* ZnO(0001) (wurtzite, hydroxylated, 5.6 bridging OH/nm²), surface O atom (bonded to H and 2 Zn; donating an H bond to O; 0.2 Å above the adsorbate-free surface's top heavy atom; one of 2 alike) beside the adsorbed product of the step O-ZnEt* + H2O → O-Zn(OH)* + C2H6 (earlier: ZnEt2 binds at O-H and loses Et as C2H6), coverage 0.92 per nm²: HSE06 ΔSCF on r2SCAN+rVV10 geometries (remark: its lab check passed, but had no case like this; the slab has an unscreened polarization field; the slab's own field lowers the top's lines by roughly 0.2 eV against the substrate's; the product may have lower forms) binding energy Eb of the oxygen 1s level with respect to the vacuum level of the surface without adsorbates (calibrated to one measured line) 533.90 eV, ΔEB(O 1s) relative to the substrate line 0.78 eV
* OH-terminated α-quartz SiO2(0001) with 9.7 OH nm⁻² as geminal silanols, surface O atom (bonded to Si; accepting an H bond from N, accepting an H bond from O; level with the adsorbate-free surface's top heavy atom) beside reacted HNEtMe (turned into C3H10N (with H from the slab, with no bond to the surface)), coverage 0.70 per nm²: r2SCAN ΔSCF on r2SCAN+rVV10 geometries (remark: its lab check passed, but had no case like this; other products may be lower) binding energy Eb of the oxygen 1s level with respect to the vacuum level of the surface without adsorbates (calibrated to one measured line) 536.09 eV, ΔEB(O 1s) relative to the substrate line -1.92 eV, O 1s CLS in the initial-state approximation, relative to the substrate peak -1.61 eV, core-hole screening contribution to the O 1s BE shift relative to the substrate signal -0.31 eV
* hydroxyl-covered (0001) face of alpha-Al2O3 bearing 15.3 bridged OH groups per square nanometre, surface O atom (bonded to H and Al, and to Si of the adsorbate; donating 2 H bonds to O; 0.3 Å above the adsorbate-free surface's top heavy atom) beside intact adsorbed SiH2I2, coverage 0.73 per nm²: r2SCAN ΔSCF on r2SCAN+rVV10 geometries (remark: its lab check passed, but had no case like this) binding energy Eb of the oxygen 1s level with respect to the vacuum level of the surface without adsorbates (calibrated to one measured line) 536.89 eV, ΔEB(O 1s) relative to the substrate line 2.65 eV, O 1s CLS in the initial-state approximation, relative to the substrate peak 2.41 eV, core-hole screening contribution to the O 1s BE shift relative to the substrate signal 0.24 eV
* hydroxylated hexagonal La2O3(0001) with a surface OH concentration of 10.0 × 10¹⁴ cm⁻²: r2SCAN ΔSCF on r2SCAN+rVV10 geometries (remark: its lab check passed, but had no case like this; one of several forms of this termination; the surface is metastable, as it has a lower form; the substrate's O line converged slowly) O 1s core ionization energy at an interior site around 6 Å deep (from the vacuum level, calibrated to one experimental peak) 532.08 eV
* clean MgO(100) surface, O atom (bonded to O and 2 Mg of the surface) of adsorbed atomic O, coverage 0.71 per nm²: PBEsol ΔSCF on r2SCAN+rVV10 geometries (remark: less sure, as electrons probably drifted into a level that the hole pulls down) binding energy Eb of the oxygen 1s level with respect to the vacuum level of the surface without adsorbates (calibrated to one measured line) 535.64 eV, ΔEB(O 1s) relative to the substrate line 1.60 eV
* monoclinic HfO2(010) between TiN(001) electrodes, O atom (bonded to 3 Hf at 2.08 to 2.12 Å; 3.1 Å from the defect's centre; 4.3 Å into the monoclinic HfO2(010) from the electrode's outer plane) at N on O's site (4.3 Å into the monoclinic HfO2(010) from the electrode's outer plane) in a stack: PBEsol ΔSCF on r2SCAN geometries (remark: atoms' shifts narrowly missed their lab check; one small model of the interface; the stack has a lower, rebuilt form; includes a wider rearrangement of the stack; the oxide's binding energies are probably too high) O 1s binding energy relative to the Fermi level, calibrated to one measured line 531.65 eV
* model 2 of the amorphous HfO2/amorphous SiO2 heterostructure, mean line of the regular O atoms inside the amorphous SiO2 in a stack: PBEsol ΔSCF on HSE06 geometries (remark: one small model of the interface; includes this model's interface dipole) O 1s BE vs. amorphous HfO2 VBM (calibrated to one measured line) 530.50 eV
* clean CoSi2(111) surface with Si–Co–Si trilayer termination, O atom (bonded to Mo, and to Si and Co of the surface; one of 2 alike) of intact adsorbed MoO2Cl2, coverage 0.91 per nm²: PBEsol ΔSCF on r2SCAN+rVV10 geometries (remark: its lab check passed, but had no case like this; partly dissociated, with a bond stretched by over 18%) O 1s binding energy (referenced to the Fermi level, calibrated to one measured line) 530.58 eV
* amorphous HfO2 with 6.7 OH per nm², surface O atom (bonded to 2 H and Hf; donating an H bond to Cl, donating an H bond to O; 0.1 Å below the adsorbate-free surface's top heavy atom) beside intact adsorbed ZrCl4, coverage 0.84 per nm²: r2SCAN ΔSCF on r2SCAN+rVV10 geometries (remark: its lab check passed, but had no case like this; one small patch, and a learned potential made the glass; a bond of the surface opens) binding energy Eb of the oxygen 1s level with respect to the vacuum level of the surface without adsorbates (calibrated to one measured line) 538.20 eV, ΔEB(O 1s) relative to the substrate line 3.85 eV, O 1s CLS in the initial-state approximation, relative to the substrate peak 2.02 eV, core-hole screening contribution to the O 1s BE shift relative to the substrate signal 1.83 eV
* bare Si(100), with buckled dimers (p(2×2)), O atom (in C6H15O3Si; bonded to C and Si; one of 2 alike) of reacted Si(OEt)4 (split into C6H15O3Si (on Si) and C2H5O (on Si)), coverage 0.85 per nm²: PBEsol ΔSCF on r2SCAN+rVV10 geometries (remark: its lab check passed, but had no case like this; other products may be lower) binding energy Eb of the oxygen 1s level with respect to the vacuum level of the surface without adsorbates (calibrated to one measured line) 537.82 eV
* clean NiAl(110) surface, O atom (in C5O5W; bonded to C, and to Al of the surface) of reacted W(CO)6 (split into C5O5W (on Al and Ni) and CO (on Ni)), coverage 1.08 per nm²: r2SCAN ΔSCF on r2SCAN+rVV10 geometries (remark: its lab check passed, but had no case like this; other products may be lower) O 1s binding energy (referenced to the Fermi level, calibrated to one measured line) 531.78 eV
* metal-insulator-metal stack (amorphous Al2O3, Mo(110) electrodes, O excess of 6.2 atoms/nm²), O atom (bonded to 1 Si at 1.64 Å and 2 Al at 1.82 to 1.95 Å; bonded to the added Si; 3.9 Å into the amorphous Al2O3 from the electrode's outer plane) at Si on Al's site (2.9 Å into the amorphous Al2O3 from the electrode's outer plane) in a stack: r2SCAN ΔSCF (remark: atoms' shifts narrowly missed their lab check; one small model of the interface; the stack has a lower, rebuilt form; includes a wider rearrangement of the stack; the oxide's binding energies are probably too high) O 1s binding energy relative to the Fermi level, calibrated to one measured line 533.64 eV
* bare Rh(111), O atom (bonded to N) of intact adsorbed N2O, coverage 1.01 per nm²: r2SCAN ΔSCF on r2SCAN+rVV10 geometries (remark: at best metastable, as a reacted form is lower) O 1s binding energy (referenced to the Fermi level, calibrated to one measured line) 530.60 eV
* gaseous pivalic acid (tBuCOOH), O atom (bonded to H and C), isolated molecule: RPBE ΔSCF on r2SCAN+rVV10 geometries O 1s photoelectron peak position on a vacuum-referenced binding-energy scale calibrated with one experimental line 539.68 eV, O 1s XPS peak shift in binding energy, referenced to O with 2 bonded H neighbours in H2O vapour -0.22 eV
* gaseous trifluoroacetylacetone (enol) (Htfac), O atom (bonded to H and C; donating an H bond to O), isolated molecule: RPBE ΔSCF on r2SCAN+rVV10 geometries O 1s photoelectron peak position on a vacuum-referenced binding-energy scale calibrated with one experimental line 539.43 eV, O 1s XPS peak shift in binding energy, referenced to O with 2 bonded H neighbours in H2O vapour -0.47 eV
* Ru(0001) with a quarter monolayer of atomic oxygen adsorbed at hcp hollows in a (2×2) arrangement, O atom (in CO; bonded to C) of the adsorbed product of the step Ru(dmbd)(CO)3 → Ru(dmbd)(CO)2* + CO* (dmbd = 2,3-dimethylbutadiene), coverage 0.99 per nm²: PBEsol ΔSCF on r2SCAN+rVV10 geometries (remark: its lab check passed, but had no case like this; the product may have lower forms) O 1s binding energy (referenced to the Fermi level, calibrated to one measured line) 531.98 eV